DFT results

compound & case & theory & remark & mean bond length ⟨r⟩ of the stretching bonds [angstrom] \\
\hline
alpha-cristobalite SiO₂ (101) surface carrying 4.9 × 10¹⁴ single silanols/cm² & band of the O-H stretch of weakly hydrogen-bonded OH bonded to Si (the higher in wavenumber of 2 such; one mode per cell) at the reacting site after the step O-H* + RuCpEt(CO)2 → O-Ru(C5H5)(CO)2* + C2H6, 1.6 nm² surface cell & rev-vdW-DF2 & the product may have lower forms & 0.971 \\